Calculated properties

zinc silicate-II, Ca substituting for Zn (CaZn), 1/8 substitution by r2SCAN+rVV10 → substitutional energy -3.18 eV
H2FePO5 [C2/c], Mn substituting for Fe, 1 in 4 by LDA (remark: not the ground state; doubtful: it includes the strain energy of another functional's geometry) → substitutional energy -1.35 eV
NbW3Se7Te [P3m1], S substituting for Se (SSe) (site 4 of 7), 1/21 substitution by PET-OMat-S (machine-learned potential) (remark: doubtful: it includes the strain energy of another functional's geometry) → substitutional energy -0.37 eV
Zr2Ti2Se5Te3 [P1], Bi substituting for Te (BiTe) (site 2 of 3), 1/9 substitution by PET-OMAD-S (machine-learned potential) (remark: doubtful: it includes the strain energy of another functional's geometry) → substitutional energy 1.24 eV
Ba2ZrTiO6 [P4mm], Ta substituting for Zr, 1 in 4 by r2SCAN → substitutional energy 1.88 eV
MgSnO2 [Ama2], N substituting for O (NO) (next to 1 Mg and 3 Sn), 1/16 substitution by optPBE-vdW → substitutional energy 4.50 eV
Sr2WAgO6 [C2/m], La substituting for Sr, 1 in 6 by r2SCAN+D3(BJ)-ATM → substitutional energy -2.82 eV
TiCoNiGa [F-43m], Mo substituting for Ti (MoTi), 1/8 substitution by r2SCAN → substitutional energy 1.90 eV
CoNi3Cu2Al6 [Amm2], Pb substituting for Al (PbAl) (next to 6 Al, 2 Cu and 6 Ni), 1/12 substitution by SOGGA → substitutional energy 2.62 eV
Ga3AlPAs3 [Pmm2], Cd substituting for Ga (CdGa) (next to 3 As and 1 P), 1/12 substitution by r2SCAN+D3(BJ) (remark: doubtful) → substitutional energy 1.34 eV
Sr3Ag11 [C2/m], La substituting for Sr (LaSr) (16-fold site), 1/6 substitution by optPBE-vdW (remark: doubtful: it includes the strain energy of another functional's geometry) → substitutional energy -0.02 eV
TaV2MoO6 [P1], F substituting for O (F_O) (site 2 of 2), 1/18 substitution by PBEsol (remark: doubtful) → substitutional energy 1.26 eV
Cd5S2Se2Te [Cm], Sb substituting for Te, 1 in 4 by r2SCAN+rVV10 (remark: doubtful: it includes the strain energy of another functional's geometry) → substitutional energy 1.74 eV
ZrGaAl2 [I4/mmm], Zn substituting for Ga (ZnGa), 1/9 substitution by HSE06 (remark: doubtful) → substitutional energy 0.79 eV
rhombohedral lanthanum gallate [R-3c], Cd substituting for Ga (CdGa), 1/6 substitution by PBEsol → substitutional energy 4.56 eV
HfSSe [P1], As substituting for Se (AsSe) (site 1 of 5), 1/10 substitution by TM (remark: doubtful: it includes the strain energy of another functional's geometry) → substitutional energy 2.18 eV